Calculated properties

Calculations on paired Si_Hf and V_O at the 180° DW on (010) in o-HfO2 (Pca2_1) (same tetragonal distortion in both domains, no polar-layer offset, q = 0, complex at nonpolar parent coordinates (0, 0, 0) and (0.25, -0.25, 0.25), 3-coordinate O site, 53 Å² of DW per complex, DW motion without O leaving its cation tetrahedron) with r2SCAN+rVV10 (remark: not checked against measurements; the defect partly reverses its neighbours; the wall slides freely from some places; only estimated from the clean wall's barrier) yield a highest overall energy barrier for domain-wall motion past the defect in the easier direction of 1.243 eV and a maximum cumulative energy rise as the domain wall passes the defect, harder direction of 1.536 eV.
Calculations on the Sr_Hf defect at the head-to-tail 90° (011) domain wall in Pca21 HfO2 ((a,c,b) twin with b and c interchanged, q = -2, defect site (0, 0, 0) in the nonpolar reference cell, 1 defect per 74 Å² of DW, DW migration with each O staying inside its cation tetrahedron) with LDA on r2SCAN+rVV10 geometries (remark: not checked against measurements; the periodic cell distorts the wall's potential step; the wall slides freely from some places; uncorrected for its images' field, which can attract the wall) yield a highest overall energy barrier for domain-wall motion past the defect in the easier direction of 0.454 eV and a maximum cumulative energy rise as the domain wall passes the defect, harder direction of 0.638 eV.
Calculations on N(O) substitutional point defect at the 180° domain wall with (010) wall plane in FE orthorhombic Pca2_1 ZrO2 (wall without tetragonal-mode reversal or polar-layer shift, moving with O kept inside its metal tetrahedron, one q = -1 defect per 54 Å² of wall, located at (0.25, 0.75, 0.25) in the non-polar parent cell, 3-fold O site) with HSE06 on r2SCAN+rVV10 geometries (remark: not checked against measurements; the wall slides freely from some places; uncorrected for its images' field, which can attract the wall) yield a highest overall energy barrier for domain-wall motion past the defect in the easier direction of 0.434 eV and a maximum cumulative energy rise as the domain wall passes the defect, harder direction of 0.444 eV.